Calculated properties

When the AgCuAl (010) surface (P2_1/m, No. 11) (11.0 Å film) is calculated with optPBE-vdW (remark: doubtful), the DOS near EF (about ±0.2 eV) is 0.265 states/eV per atom. We ran HSE06 on Sc5CuSe8 (F-43m) and found that its volumetric mass density is 4.458 g/cm^3, its average nearest-neighbor distance ⟨dNN⟩ is 2.566 Å, its a-axis length is 11.11 Å and its average distance between Se and its 4 nearest neighbours is 2.666 Å. When a Hg-for-Cd substitution in wurtzite-stannite Cu2CdGeS4 (25% Hg) is calculated with HSE06, the a-axis length is 7.737 Å, the b is 6.593 Å, the cell length c is 6.327 Å, the average bond length at the dopant site (4 nearest neighbors) is 2.563 Å and the ΔV/V (per-atom volumes) is 0.116 %. When a Sn-for-Ge substitution (site 1 of 2) in ScGeSbTe4 (Cm, No. 8) (25% Sn) is calculated with HSE06 (remark: doubtful), the cell length c is 12.11 Å and the ΔV/V (per-atom volumes) is 1.534 %. We ran LDA on a Pb-for-Sn substitution in CuSbSnS4 (Imma, No. 74) (1 in 4) and found that its DOS near EF (about ±0.4 eV) is 0.316 states/eV per atom. We ran MS0 on the Ta2Ti3C5 (010) surface (Immm, No. 71) (8.7 Å film) and found that its WF is 3.73 eV. We ran HISS on a neutral Te-on-Se antisite defect in a sheet of Pt3TeS4Se (36-atom cell) (remark: doubtful) and found that its ionisation energy is 6.08 eV. We ran vdW-DF2 on an Y-for-Ba substitution (4-fold site) in ordered Ba2.5Sr0.5Mg2 (P4/mmm, No. 123) (1 in 20) and found that its DOS near EF (about ±0.4 eV) is 1.137 states/eV per atom.